Formula, System, Functional, Remark, Result
gaseous HfF2Cl, name: chlorodifluorohafnium, ωB97M-V//ωB97X-D3(BJ), -, Hf 6s share of the extra electron's orbital in the relaxed anion 53 %; Hf 5d share of the extra electron's orbital in the relaxed anion 41 %; share of the extra electron's orbital in the relaxed anion that lies outside the free atoms' occupied shells 6 %; root-mean-square radius of the extra electron's orbital in the relaxed anion 2.1 Å
gas-phase fragmentation of the rearranged NiI2⁺ cation to NiI⁺ and atomic iodine, -, ωB97M-V//ωB97X-D3(BJ), "not checked against measurements; includes a large, rough spin-orbit shift; a ground state's spin is unsure; the ion may have a lower form", dissociation energy at 0 K 1.34 eV
the gas-phase dissociation Ir(Me-amd)(cod) → Ir(Me-amd) + cod, "Me-amd: N,N'-dimethylacetamidinato, cod: 1,5-cyclooctadiene", PBE0-D3(BJ)//ωB97X-D3(BJ), not checked against measurements, bond dissociation energy at 0 K 5.10 eV
CF2 on an otherwise clean Cu(100) surface, "molecular adsorption, coverage 0.99 nm⁻²", vdW-DF2, the same calculation in r2SCAN+rVV10 missed its lab check, adsorption energy (negative if bound) -1.24 eV